formula	space group	theory	hole effective mass m<sub>h</sub>* harmonically averaged over directions [m_0]	Hill shear modulus [GPa]	modulus of elasticity (Hill average) [GPa]	polycrystalline Poisson's ratio ν (Hill average)	aggregate compressional wave velocity V<sub>P</sub> [km/s]
orthorhombic Cd<sub>2</sub>BeSeTe<sub>2</sub>	Imm2, no. 44	DFT-PBEsol	0.193	18.62	49.69	0.335	3.635